## TaNb2O5 (space group R-3)
DFT (r2SCAN) results
signed distance to the hull of all other phases (positive above): 17 meV atom⁻¹
cohesive energy: 7.09 eV/atom

## Si2Te (space group Cmcm)
r2SCAN+rVV10 results
ΔHf: 0.0 eV/atom

## KAg2NbSe4 (space group Ama2)
HSEsol results
computed band gap: 2.2 eV

## Zr3GeO8 (space group I-42m), (105) surface
DFT (r2SCAN) results
surface energy γ: 1.6 J/m2

## CoRuO5B (space group P-1)
r2SCAN+U results
atomic volume: 10 A^3/atom

## TaB6 (space group R-3m), treated as non-magnetic
DFT (r2SCAN) results
atomic volume: 8 A^3/atom

## Zr3TaS8 (space group R-3m)
r2SCAN+rVV10 results
average voltage vs. Li down to 0.05 V: 1.03 V
capacity for lithium uptake on discharge to 0.05 V: 603 mAh/g
ΔV/V0 after Li uptake to a lower cutoff of 0.05 V: 70 %

## NbTi2Na2Te5 (space group Pmm2)
DFT (r2SCAN) results
ΔHf: -0.8 eV/atom

## Li3GeS2 (space group P-3m1)
DFT (r2SCAN) results
net magnetic moment μ: 0.0 μB/atom

## TiCrO4 (space group Cmmm)
r2SCANh results
calculated density: 4.57 g/cm^3
signed distance to the hull of all other phases (positive above): 60 meV atom⁻¹

## Ru2MnO6 (space group P-31m)
r2SCAN+U, by a search for non-collinear orders results
net magnetic moment (non-collinear calculation): 1.00 μB per formula unit

## Cr3TeSe2 (space group Cmcm)
r2SCAN+rVV10 results
atomic volume: 20 A^3/atom

## GaThSi (space group I4_1md), compare: mixture
LDA against the same mixture relaxed again results
LDA decomposition energy (compound minus competing-phase mixture): 31 meV atom⁻¹

## NiZn3S5 (space group Cm)
r2SCAN+rVV10 results
calculated density: 4.17 g/cm^3
signed distance to the hull of all other phases (positive above): 57 meV atom⁻¹
cohesive energy: 3.56 eV/atom
total DOS at the Fermi energy: 0.05 per eV per atom

## Fe3Ca3As5P (space group P-1)
DFT (r2SCAN) results
G: 42 GPa
tensile modulus: 103 GPa

## CoNb (space group R-3m)
DFT (r2SCAN) results
calculated density: 8.91 g/cm^3
cohesive energy: 5.65 eV/atom
total DOS at the Fermi energy: 0.783 per eV per atom

## AuGaZrO4 (space group C2/c)
r2SCAN+rVV10 results
net magnetic moment μ: 0.0 μB/atom

## SnBaS3 (space group Pnma)
r2SCAN+rVV10 results
calculated density: 4.79 g/cm^3
signed distance to the hull of all other phases (positive above): -18 meV atom⁻¹
cohesive energy: 4.36 eV/atom
measured: SnBaS3 (monoclinic): density = 4.14 g/cm³ (experimental)

## triiron tetraselenide (Fe3Se4) (space group C2/m)
DFT (r2SCAN) results
ΔHf: -0.3 eV/atom
measured: formation enthalpy = -50.7 kcal/mol (298 K)

## ScCoCuF7 (space group Cmc2_1)
r2SCAN+U results
ΔHf: -2.9 eV/atom

## YNi2C2 (space group Pm)
DFT (r2SCAN) results
calculated density: 6.31 g/cm^3
signed distance to the hull of all other phases (positive above): 64 meV atom⁻¹
cohesive energy: 6.03 eV/atom
total DOS at the Fermi energy: 0.33 per eV per atom

## VGd (space group P4/nmm)
DFT (r2SCAN) results
maximum local magnetic moment: 7.21 Bohr magnetons
saturation magnetic polarisation Js: 0.00 T
magnitude of the spin polarisation P at the Fermi energy: 0.00 %
ferromagnetic stabilization energy relative to the lowest competing magnetic order: -114 meV per magnetic atom

## Nb2Ag2S5 (space group Pmm2)
r2SCAN+rVV10 results
net magnetic moment μ: 0.0 μB/atom

## AlTi3P4 (space group Pm)
r2SCAN+rVV10 results
maximum local magnetic moment: 0.42 Bohr magnetons
saturation magnetic polarisation Js: 0.01 T
magnitude of the spin polarisation P at the Fermi energy: 4 %
ferromagnetic stabilization energy relative to the lowest competing magnetic order: 14 meV per magnetic atom

## CrMn2SbS6 (space group I2_12_12_1)
r2SCAN+rVV10 results
atomic volume: 20 A^3/atom

## ZrCu3O4 (space group P-1)
DFT (r2SCAN) results
ΔHf: -1.6 eV/atom

## YTi2O5 (space group Cc)
r2SCAN+U results
maximum local magnetic moment: 0.64 Bohr magnetons
saturation magnetic polarisation Js: 0.00 T
ferromagnetic stabilization energy relative to the lowest competing magnetic order: -1 meV per magnetic atom

## Al2SbAs (space group I-42d)
DFT (r2SCAN) results
atomic volume: 26 A^3/atom

## V2In2Te5 (space group P6_3/mmc)
r2SCAN+rVV10 results
calculated density: 6.57 g/cm^3
signed distance to the hull of all other phases (positive above): 172 meV atom⁻¹
cohesive energy: 3.43 eV/atom
total DOS at the Fermi energy: 0.57 per eV per atom

## ZnAg5Cs5As4 (space group P2/m)
hybrid DFT (HSE06) results
computed direct band gap: 2.17 eV

## Al24MnTi7 (space group Pm-3m)
PBEsol+DMFT at 600 K with a fixed double counting results
DMFT magnetic-ion character of the band-edge states (lesser of the two edge values, 0 if there is no gap or a broad band defines it): 0.00 %

## O-form diphosphorus pentoxide, (111) face
r2SCAN+rVV10 results
remark: may be polar
surface energy γ: 1.1 J/m2